DFT results

According to DFT-LDA, C substituting for N (CN) in wurtzite AlN in P6_3mc, No. 186 (C doping level: 4.17%) has a net spin moment of the cell of 1 μB and a largest spin moment on one atom of 0.328 μB. According to r2SCAN+rVV10, the CrFe2NiTi4(11-20) surface in R3m, No. 160 (4.2 Å thick) (remark: doubtful) has a work function of 4.3 eV. According to PBE+D3, ordered In0.5Ga0.5Se in R3m, No. 160 has a calculated smallest direct gap of 0.318 eV. At the DFT (PBEsol) level, Ga substituting for Si (GaSi) in Si2TaTi in P-6m2, No. 187 (1 of 18 replaced) shows a substitution energy of 0.4 eV.